DFT results

Formula & Symmetry & Theory & Remark & Highest phonon wavenumber at q = 0 (without LO–TO splitting) [1/cm] \\
\hline
FeCoZnSi & F-43m & DFT-PBE & without LO-TO splitting & 277 \\